Within ωB97X-D3(BJ), gaseous Pd(PF3)2⁺ (doublet, cation of: bis(trifluorophosphine)palladium) is found to have a Pd-P distance (center to ligand) of 2.341 Å and a P-Pd-P angle of 180 degrees.
Within PBE0-D3(BJ), gaseous Pd(PMe3)4 is found to have a Pd-P distance (centre to ligand) of 2.307 Å, an intrinsic atomic orbital charge on the central Pd of 0.05 e and a Bader charge on the central Pd of -0.35 e.